Calculated properties

diamond-cubic Ge [Fd-3m] / PBE / Vickers hardness (empirical model): 6.666 GPa / v_L (polycrystal): 4.840 km/s / isotropic aggregate V_S: 2.957 km/s / Debye temperature (elastic): 337.6 K; vs expt.: microindentation hardness 7.644 GPa, longitudinal speed of sound 5.295 km/s (cubic, 0 K), transverse speed of sound 3.26 km/s, Debye temperature 374 K (diamond, 300 K)